DFT results

When Cd2K2STeSe (space group #8) (+0.75% (001) biaxial strain) is calculated with GGA-PBEsol, the E(ε) − E(0) is 0.230 meV atom⁻¹ and the average of the two in-plane principal stresses (tension taken as positive) is 0.238 GPa.